Computed values

We ran HSE06 on Cu5Li2Si4O14 [#2] and found that its highest Γ-point phonon frequency without LO–TO splitting (HSE06) is 1026 cm^-1, its HSE06 integrated intensity of the strongest infrared band is 2159 km/mol per formula unit, its volume-normalised total infrared band strength at the HSE06 level is 57.33 km/mol per Å³ and its HSE06 IR intensity ratio I_max/ΣI is 14 %.

We ran HSE06 on MnMg6O8 [#225] and found that its highest Γ-point phonon frequency without LO–TO splitting (HSE06) is 639 cm^-1, its HSE06 integrated intensity of the strongest infrared band is 5047 km/mol per formula unit, its volume-normalised total infrared band strength at the HSE06 level is 61.64 km/mol per Å³, its HSE06 IR intensity ratio I_max/ΣI is 56 % and its strongest IR-active phonon frequency from the HSE06 hybrid functional is 422 cm^-1.